First-principles data

At the r2SCAN+rVV10 shifted to the HSE06 gap level, C18H20CuN6O8 (P-1) shows an onset of direct absorption at 1 per μm of 5.01 eV, a theoretical onset above band gap of 1.22 eV, an onset of direct absorption at 10 per μm of 5.76 eV, a direct absorption at 589 nm of 0.00 per μm and an efficiency of an ideal solar cell 0.5 μm thick by direct absorption of 0.0 %.
At the r2SCAN+rVV10 shifted to the HSE06 gap level, triclinic C₂₂H₃₂N₆O₆ (#2) shows an onset of direct absorption at 1 per μm of 4.25 eV, a theoretical onset above band gap of 0.01 eV, an onset of direct absorption at 10 per μm of 4.31 eV, a direct absorption at 589 nm of 0.00 per μm and an efficiency of an ideal solar cell 0.5 μm thick by direct absorption of 0.0 %.
According to r2SCAN+rVV10 shifted to the HSE06 gap, monoclinic Rb₃AcBi₂S₆ (#12) has an onset of direct absorption at 1 per μm of 3.36 eV, a theoretical onset above band gap of 0.35 eV, an onset of direct absorption at 10 per μm of 3.43 eV, a direct absorption at 589 nm of 0.00 per μm and an efficiency of an ideal solar cell 0.5 μm thick by direct absorption of 2.0 %.
At the r2SCAN+rVV10 shifted to the HSE06 gap level, orthorhombic CsRb₄H₅ (#71) shows an onset of direct absorption at 1 per μm of 3.63 eV, a theoretical onset above band gap of 0.02 eV, an onset of direct absorption at 10 per μm of 4.10 eV, a direct absorption at 589 nm of 0.00 per μm and an efficiency of an ideal solar cell 0.5 μm thick by direct absorption of 0.8 %.
At the r2SCAN shifted to the HSE06 gap level, triclinic Zr₂ON₂ (#1) shows an onset of direct absorption at 1 per μm of 3.45 eV, a theoretical onset above band gap of 0.63 eV, an onset of direct absorption at 10 per μm of 3.93 eV, a direct absorption at 589 nm of 0.00 per μm and an efficiency of an ideal solar cell 0.5 μm thick by direct absorption of 2.3 %.
At the r2SCAN+rVV10 shifted to the HSE06 gap level, C7H9AgF4O4S2 (P-1) shows an onset of direct absorption at 1 per μm of 4.34 eV, a theoretical onset above band gap of 0.06 eV, an onset of direct absorption at 10 per μm of 5.88 eV, a direct absorption at 589 nm of 0.00 per μm and an efficiency of an ideal solar cell 0.5 μm thick by direct absorption of 0.0 %.
According to r2SCAN shifted to the HSE06 gap, KNaNpO3 (P21/m) has an onset of direct absorption at 1 per μm of 3.04 eV, a theoretical onset above band gap of 0.10 eV, an onset of direct absorption at 10 per μm of 3.13 eV, a direct absorption at 589 nm of 0.00 per μm and an efficiency of an ideal solar cell 0.5 μm thick by direct absorption of 4.1 %.
At the r2SCAN shifted to the HSE06 gap level, monoclinic KNdW₂O₈ (#12) (remark: 4f levels left out) shows an onset of direct absorption at 1 per μm of 5.31 eV, a theoretical onset above band gap of 0.13 eV, an onset of direct absorption at 10 per μm of 5.47 eV, a direct absorption at 589 nm of 0.00 per μm and an efficiency of an ideal solar cell 0.5 μm thick by direct absorption of 0.0 %.
At the r2SCAN shifted to the HSE06 gap level, monoclinic In₂WO₆ (#13) shows an onset of direct absorption at 1 per μm of 4.22 eV, a theoretical onset above band gap of 0.33 eV, an onset of direct absorption at 10 per μm of 4.72 eV, a direct absorption at 589 nm of 0.00 per μm and an efficiency of an ideal solar cell 0.5 μm thick by direct absorption of 0.0 %.
According to r2SCAN shifted to the HSE06 gap, hexagonal K₃SmGa₃B₁₂S₁₂I (#182) (remark: 4f levels left out) has an onset of direct absorption at 1 per μm of 3.58 eV, a theoretical onset above band gap of 0.14 eV, an onset of direct absorption at 10 per μm of 4.81 eV, a direct absorption at 589 nm of 0.00 per μm and an efficiency of an ideal solar cell 0.5 μm thick by direct absorption of 1.1 %.
At the r2SCAN+U shifted to the HSE06 gap level, monoclinic Pr₂CoPtO₆ (#14) (remark: 4f levels left out) shows an onset of direct absorption at 1 per μm of 3.64 eV, a theoretical onset above band gap of 0.35 eV, an onset of direct absorption at 10 per μm of 3.84 eV, a direct absorption at 589 nm of 0.00 per μm and an efficiency of an ideal solar cell 0.5 μm thick by direct absorption of 0.8 %.
At the r2SCAN shifted to the HSE06 gap + spin-orbit coupling level, triclinic BiSbCl₆ (#1) shows an onset of direct absorption at 1 per μm of 2.99 eV, a theoretical onset above band gap of 0.31 eV, an onset of direct absorption at 10 per μm of 3.34 eV, a direct absorption at 589 nm of 0.00 per μm and an efficiency of an ideal solar cell 0.5 μm thick by direct absorption of 5.0 %.
At the r2SCAN shifted to the HSE06 gap level, CaSiN2 (Pbca) shows an onset of direct absorption at 1 per μm of 4.89 eV, a theoretical onset above band gap of 0.15 eV, an onset of direct absorption at 10 per μm of 5.09 eV, a direct absorption at 589 nm of 0.00 per μm and an efficiency of an ideal solar cell 0.5 μm thick by direct absorption of 0.0 %.
According to r2SCAN shifted to the HSE06 gap, monoclinic Na₂CrO₄·4H₂O (#14) has an onset of direct absorption at 1 per μm of 4.75 eV, a theoretical onset above band gap of 0.02 eV, an onset of direct absorption at 10 per μm of 4.76 eV, a direct absorption at 589 nm of 0.00 per μm and an efficiency of an ideal solar cell 0.5 μm thick by direct absorption of 0.0 %.
According to r2SCAN shifted to the HSE06 gap, monoclinic CaLaGa₃S₇ (#4) has an onset of direct absorption at 1 per μm of 3.77 eV, a theoretical onset above band gap of 0.44 eV, an onset of direct absorption at 10 per μm of 4.14 eV, a direct absorption at 589 nm of 0.00 per μm and an efficiency of an ideal solar cell 0.5 μm thick by direct absorption of 0.8 %.
At the r2SCAN shifted to the HSE06 gap level, rhombohedral Rb₂Sn(IO₃)₆ (#148) shows an onset of direct absorption at 1 per μm of 4.77 eV, a theoretical onset above band gap of 0.18 eV, an onset of direct absorption at 10 per μm of 4.87 eV, a direct absorption at 589 nm of 0.00 per μm and an efficiency of an ideal solar cell 0.5 μm thick by direct absorption of 0.0 %.